Computed values

Q: What does harmonic transition-state theory on r2SCAN+rVV10//rev-vdW-DF2 give for the reaction HCOOH* → HCO* + OH* on Ru(0001) precovered with 1.3 hfac per nm² (1.59 nm² cell, hfac: hexafluoroacetylacetonate) (remark: the same calculation in rev-vdW-DF2 missed its lab check on clean surfaces' barriers; any barrier to entering the layer is left out)?
A: The log10 of the reactive sticking coefficient at 300 °C, neglecting site blocking by the layer is 0.0.

Q: What does harmonic transition-state theory on optB88-vdW//rev-vdW-DF2 give for the reaction NH3* → NH2* + H* on Mo(110) precovered with 2.3 acac per nm² (1.75 nm² cell, acac: acetylacetonate) (remark: the same calculation in rev-vdW-DF2 missed its lab check on clean surfaces' barriers; the layer has a lower arrangement that the search missed; any barrier to entering the layer is left out)?
A: The log10 of the reactive sticking coefficient at 300 °C, neglecting site blocking by the layer is -1.9.

Task: estimate the harmonic transition-state theory on rev-vdW-DF2 result for scission of surface-bound RhCl(CO)2 into surface-bound RhCl(CO) and CO on Rh(211) predosed with Si to 3.7 atoms/nm² (1.07 nm² cell) (remark: this method missed its lab check on clean surfaces' barriers; may be too fast, as any rise to the separated fragments isn't counted).
Answer: log₁₀ of the surface reaction probability per collision from the gas phase at 300 °C 0.0